At the optB88-vdW//r2SCAN+rVV10 level, H2 adsorbed on amorphous Al2O3 with 7.2 OH/nm², functionalized by O-H* + WCl5 → O-WCl4* + HCl (1.11 nm² of surface per supercell) (remark: not checked against measurements; one patch of a glass that a learned potential made; the precursor's own reaction is doubtful; the slab has a lower form) shows a molecular adsorption energy, E(surface + molecule) − E(surface) − E(molecule) of 0.03 eV.